With LDA, we obtain for BeBrCl (Ima2) a calculated smallest direct gap of 5.543 eV.
Calculations on Mg2Cd2SeTe3 (Amm2) with HSE06 yield a calculated band-gap energy of 1.9 eV.
Calculations on Ti2PbCaO6 (Amm2) with PBEsol+U (remark: doubtful: it relaxed to a cell whose proportions differ from the given one's by over 8%) yield a calculated smallest direct gap of 2.232 eV.
Calculations on rutile GeO2 with r2SCAN yield a C33 of 612.9 GPa, a C44 of 161.3 GPa, an isotropic Poisson ratio (VRH) of 0.265, a vL (polycrystal) of 8.750 km s⁻¹, a S-wave velocity of the polycrystalline material of 4.946 km s⁻¹ and a Debye temperature from elastic wave velocities of 775.7 K. Measurements on it find a C33 of 599.4 GPa (rutile structure, 298 K), a C44 of 161.5 GPa (rutile structure, 298 K), a Poisson's ratio of 0.26 (tetragonal, isotropic average), a longitudinal speed of sound of 8.56 km/s (rutile, 293 K, Hill average of single-crystal elastic constants, ultrasonic pulse), a transverse speed of sound of 4.9 km/s (rutile, 298 K) and a Debye temperature of 870 K (tetragonal).
With PET-OMAD-S (machine-learned potential), we obtain for a 2D form of SnO (uniaxial strain of +1.2% parallel to the shortest primitive vector) a lowest optical phonon frequency at Γ (imaginary shown as negative) of 108.8 cm⁻¹.
With PET-OMat-S (machine-learned potential), we obtain for 2H-MnBaO3 (P63/mmc) a lowest optical phonon frequency at Γ (imaginary shown as negative) of -37.79 cm⁻¹.
Calculations on ordered Mg0.25Cd0.75S (Amm2) with HSE06@PBE yield a calculated band-gap energy of 2.4 eV.
Calculations on AlIn2P2As (P3m1) ((0001) in-plane biaxial strain of -1.5%) with PBE yield a (0001) out-of-plane strain of 0.815 %.